| Compound | Case | Functional | Remark | Result |
|---|---|---|---|---|
| clean ruthenium (0001) surface | tricarbonyl(1,3-cyclohexadiene)ruthenium adsorbed on a full inhibitor layer of butylphosphonic acid (bound by BuPO3H2 → PC4H10O3* + ½ H2; 5.7 per nm²), less one molecule per cell,, slab cell with a surface area of 1.57 nm² | r²SCAN+rVV10 | the reference layer relaxed to a lower form | d(O_mol···H_inh), shortest 2.59 angstrom; height of the precursor Ru atom above the topmost heavy atom of the undisturbed layer 1.2 angstrom; net Bader charge on the adsorbed molecule -0.01 e |
| amorphous SiO2 surface bearing 4.1 OH groups per nm² | MoO2Cl2 adsorbed on a full inhibitor layer of butyltrihydroxysilane (bound by Si(nBu)(OH)3 + H* → SiC4H11O2* + H2O; 2.8 per nm²), slab cell with a surface area of 1.45 nm² | r²SCAN+rVV10 | one patch of a glass that a learned potential made; the slab has a lower form | d(O_mol···H_inh), shortest 1.91 angstrom; d(Mo_mol···O_inh), shortest 2.26 angstrom; height of the precursor Mo atom above the topmost heavy atom of the undisturbed layer -2.1 angstrom; net Bader charge on the adsorbed molecule -0.12 e |
| clean TiN (100) facet | MoO2Br2 adsorbed on a full inhibitor layer of acetic acid (bound by AcOH → C2H3O2* + ½ H2; 5.6 per nm²), slab cell with a surface area of 1.78 nm² | r²SCAN+rVV10 | the adsorbed precursor is ionized, so this holds only at about one per cell | d(O_mol···H_inh), shortest 2.35 angstrom; height of the precursor Mo atom above the topmost heavy atom of the undisturbed layer 2.3 angstrom; net Bader charge on the adsorbed molecule -0.55 e |
| clean molybdenum (110) surface | Mo(CO)6 adsorbed on a full inhibitor layer of butanal (bound by butanal → C4H7O* + ½ H2; 5.9 per nm²), less one molecule per cell,, slab cell with a surface area of 1.54 nm² | r²SCAN+rVV10 | - | d(O_mol···H_inh), shortest 2.57 angstrom; height of the precursor Mo atom above the topmost heavy atom of the undisturbed layer 2.0 angstrom; net Bader charge on the adsorbed molecule -0.03 e |
| clean tungsten (110) surface | Hf(NO3)4 adsorbed on a full inhibitor layer of acetic acid (bound by AcOH → C2H3O2* + ½ H2; 7.4 per nm²), less one molecule per cell,, slab cell with a surface area of 1.48 nm² | r²SCAN+rVV10 | the adsorbed precursor is ionized, so this holds only at about one per cell | d(O_mol···H_inh), shortest 2.48 angstrom; height of the precursor Hf atom above the topmost heavy atom of the undisturbed layer 3.9 angstrom; net Bader charge on the adsorbed molecule -0.56 e |
| bare Cu(111) | tricarbonyl(trimethylenemethane)ruthenium adsorbed on a full inhibitor layer of 1-hexyne (bound by BuCCH → C6H9* + ½ H2; 6.1 per nm²), 1.48 nm² cell | r²SCAN+rVV10 | - | d(O_mol···H_inh), shortest 2.71 angstrom; height of the precursor Ru atom above the topmost heavy atom of the undisturbed layer 4.0 angstrom; net Bader charge on the adsorbed molecule -0.01 e |
| a-Si3N4 slab terminated by NH2 (4.3 nm⁻²) and NH (4.3 nm⁻²) | MoO2Cl2 adsorbed on a full inhibitor layer of 2,2,6,6-tetramethyl-3,5-heptanedione (enol) (bound by Hthd + NH2* → C11H19O2* + NH3; 1.7 per nm²), slab cell with a surface area of 1.16 nm² | r²SCAN+rVV10 | one patch of a glass that a learned potential made; the slab has a lower form | d(O_mol···H_inh), shortest 2.54 angstrom; height of the precursor Mo atom above the topmost heavy atom of the undisturbed layer 1.4 angstrom; net Bader charge on the adsorbed molecule -0.07 e |